Computed values

Within rev-vdW-DF2, the elementary step SiI₃OCH₃* → SiI₂OCH₃* + I* on the Si-terminated ZrSi₂(021) surface, axes c < a < b is found to have a breaking Si-I bond distance at the TS of 2.76 angstrom, a TS imaginary mode frequency with a frozen slab (absolute value) of 23 cm-1, a net Bader charge of the adsorbate at the transition state of -0.35 e and a change in forward activation energy on including zero-point energy of -0.02 eV.